Simulation summary

crystal & space group & case & functional & remark & result \\
\hline
ScAl$_3$ & Pm-3m, cubic & random distribution of Cu on the Al sublattice, 5.8 per 100 lattice sites, or 8% of the Al sites & LDA on PBEsol geometries & - & density of states at the Fermi level 0.33 states/(eV atom) \\
Si$_{28}$B$_6$P$_4$O$_{75}$ model of BPSG with three B and two P for every 14 Si & - & reaction Si-O + HCl → Si-Cl + H-O of one molecule with one Si-O bond, at one 1.62 Å bond picked for a low transition state, with the attacked Si bonded to 4 O, and the leaving O to 2 Si at an angle of 137° to the bond & r2SCAN+rVV10 & the glass is a bond-switching model; rough, as the saddle's unstable mode wasn't resolved; a higher saddle may lie on the way & ZPE(TS) − ZPE(free gas) − ZPE(empty glass) 0.10 eV \\
isolated Bi adatom on Zn(0001) & - & - & PBEsol & the same calculation in r2SCAN+rVV10 missed its lab check on barriers & hopping barrier along the easiest diffusion direction 0.100 eV \\
In_Ta defect at a depth of 0.9 Å in N-terminated ε-TaN(10-11) & - & In relaxes off the site & rev-vdW-DF2 & a host atom moved far off its site & height of In relative to the top atomic plane of the clean surface 0.15 Å; displacement Δr of In from its nominal lattice site 1.05 Å; r(In–nearest N) 2.35 Å; QTAIM charge of In 0.35 e; maximum host-atom displacement 1.38 Å \\
diamond-cubic Ge & Fd-3m, cubic & pair made of As on a lattice site and a lattice vacancy, in its lowest form at each charge & DD-r2SCAN & - & relaxation volume in charge state 0 -15.8 Å³; lower bound over defect orientations of the formation energy change per unit tensile biaxial strain in the (001) plane, defect charge 0 63 meV/%; upper bound over defect orientations of the formation energy change per unit tensile biaxial strain in the (001) plane, defect charge 0 158 meV/%; dE_f/dε for uniaxial stress ∥ [110] (ε > 0 in tension, q = 0, min. over orientations) -2 meV/%; strain derivative of the defect formation energy for uniaxial stress along [110] (tensile strain positive), charge state 0, maximum over defect orientations 156 meV/% \\
α-Al2O3 & R-3c & La on Al's site next to Y on Al's site, charge -1, spin 1/2, about C1 symmetry, nucleus: Al with 6 O at 1.83 to 2.01 Å, 2.98 Å from the atom with the most spin & PBEsol on HSE06 geometries & the isotropic part lacks core polarization & a$_{iso}$(²⁷Al) 31.9 MHz; ²⁷Al anisotropic hyperfine constant b (A∥ = a + 2b) 0.31 MHz \\
NiSi & Pnma & Al-C pair (Al on Si's site and C off-centre on a vacant Ni site), MnP type structure, 96-site supercell, 4.13 Å apart, on lattice sites 3.48 Å apart, sharing 1 host neighbour, C beside 4 Si and 1 Ni & PBEsol on rescaled r2SCAN geometries & not checked against measurements; may include binding to the vacancy beside C; the interaction reaches far, so further shells and periodic images may matter & binding energy of the complex (positive if association is favoured) 0.080 eV \\
GaAs & F-43m, cubic & vacancy on the Ga sublattice at the As core of the Lomer edge dislocation, Burgers vector 1/2⟨110⟩, line along ⟨110⟩, glide plane (001), core structure: 5/7 ring, one defect per 16.0 Å of line & HSE06 on r2SCAN geometries & not checked against measurements; includes the potential of a charged line, which depends on the cell; the crystal between the cell's cores is strongly sheared & ε(-1/-3) − E$_{VBM}$,bulk at the core 0.66 eV \\
In-Ga-Zn oxide (amorphous, 3:1:2 metal atomic ratio) & - & O atom (of a hydroxyl; neighbours Zn at 2.08 Å (which has 5 O), In at 2.16 Å (6 O); H at 0.976 Å; 0.98 Å from the defect) at interstitial H (charge +1; as a hydroxyl; nearest metals In at 2.4 Å, In at 2.4 Å, Ga at 2.4 Å, Zn at 2.6 Å and Zn at 3.2 Å), 1 eV broadening, energy scale calibrated to ZnO's measured peak & r2SCAN with a full core hole & not checked against measurements; a learned potential made the glass & maximum cross-section σ$_{max}$ of the 1st of 2 O K-edge absorption peaks 1.34 Mb; O K-edge absorption cross section at the 2nd of 2 peaks 0.82 Mb \\
H-terminated Ge(001)-(2×1) except at the reaction site & - & reaction Ge2H6(g) → GeH3* + GeH3* (dissociative adsorption; GeH3 goes to the Ge atom and GeH3 to the Sn atom) at neighbouring atoms of two dimers in one row (bare Ge and bare Sn), 2.56 nm² cell & r2SCAN+rVV10 & - & ZPE contribution to the surface reaction barrier E$_a$, referenced to the adsorbed reactant 0.00 eV; ZPE contribution to the saddle-point energy relative to the separated reactants 0.00 eV; zero-point vibrational contribution to ΔE$_{ads}$ in the pre-reaction state 0.01 eV; change in the product's energy relative to the separated reactants on including ZPE 0.03 eV \\
silicon (100) surface, initially bare with p(2×2) buckled dimers, with 8.5 × 10¹⁴ I atoms/cm² adsorbed & - & 1.18 nm² cell & r2SCAN+rVV10 & a rebuilt layer, which a real surface needn't reach; from a provisional projection & pre-modification mean ICOHP of the Si-Si back bonds that survive, at surface Si that becomes bonded to 1 added I -5.46 eV; avg. ICOHP (Si–Si back bonds, intact), after modification, surface Si bound to 1 added I -5.30 eV \\
transition state of the gas-phase ligand exchange MoCp2Cl2 + SiH3N(CH3)2 → Mo(N(CH3)2)Cp2Cl + SiH3Cl & - & singlet path, step 2 of 2 & ωB97X-D3(BJ) & - & Mo–Cl distance (bond broken in the reaction) 3.56 Å; Mayer bond order (MBO) of the Mo–Cl bond cleaved during the reaction 0.06; Si–N distance (bond broken in the reaction) 2.03 Å; Mayer bond order (MBO) of the Si–N bond cleaved during the reaction 0.65; d(Mo–N) for the bond formed by the reaction 2.37 Å; Mo-N Mayer bond order (bond formed by the reaction) 0.49 \\
beta-Ga$_2$O$_3$ & - & pair made of a substitutional Ca impurity at the Ga site and a substitutional In impurity at the Ga site, charge +1, spin 1, on the Ga site with 6 O at a mean 2.00 Å and the Ga site with 6 O at a mean 2.00 Å, about C1 symmetry, nucleus: In with 6 O at 2.07 to 2.22 Å, part of the defect, 3.76 Å from the atom with the most spin & PBEsol on HSE06 geometries & - & NQCC of ¹¹⁵In 123 MHz; atomic spin population (Voronoi partitioning) 0.000 electrons \\
amorphous HfO2 between Ti3AlC(001) electrodes & - & interstitial O (1.8 Å into the amorphous HfO2 from the electrode's outer plane; nearest its centre are O at 0.0 Å, Al at 1.8 Å and Hf at 2.0 Å) in a stack & PBEsol on r2SCAN geometries & atoms' shifts narrowly missed their lab check; one small model of the interface; the stack's own moments are left out & defect-induced Al 2p core-level binding-energy shift without final-state effects, for an individual atom 1.8 Å from the defect centre 0.42 eV; defect-induced Hf 4f core-level binding-energy shift without final-state effects, for an individual atom 2.0 Å from the defect centre 0.06 eV; defect-induced Hf 4f core-level binding-energy shift without final-state effects, for an individual atom 2.1 Å from the defect centre -0.06 eV; defect-induced O 1s BE shift without final-state effects (mean of 2 atoms 2.7 Å from the defect center, lower signed value of the 2 site types there) -0.17 eV; defect-induced O 1s core-level binding energy shift (initial-state approximation, single atom at 2.7 Å from the defect centre, higher-valued of 2 groups there) -0.03 eV; defect-induced O 1s core-level binding-energy shift without final-state effects, for an individual atom 2.8 Å from the defect centre -0.09 eV \\
Zr-O bond scission in Zr(OH)$_3$-OSi(OH)$_3$ (Zr silicate cluster model) by aqueous HF in the presence of H$_3$O⁺ & - & 3 further explicit waters, etchant at 1 mol/L, its parts already together, a path on which the metal first binds the new group & r2SCAN-D4/SMD//B3LYP-D4 & this method missed its lab check; the metal has fewer neighbors than in many solids, so may react far more easily than its film; the metal may hold too few waters; ωB97M-V's barriers on metals are below measured ones; forms with a further bridge, which can be much lower, were left out & ΔG‡ at 25 °C (maximum rise in G from the reactants or any prior minimum) 52.5 kJ mol⁻¹; common logarithm of the transition-state theory (TST) rate per bond per second with 1 molar pre-associated etchant at 25 °C 3.6 \\
RuAl(110) with 1.0 chlorine atoms per square nanometre on the terrace & - & etch step *Ru + *Cl → RuCl(g) (the Ru is an adatom, and takes Cl from the terrace), 1.00 nm² cell & RPBE//r2SCAN+rVV10 & not checked against measurements; its electronic state is in doubt; r2SCAN+rVV10's magnetism here may be an artefact & ΔE to the adsorbed final state, prior to desorption -0.53 eV \\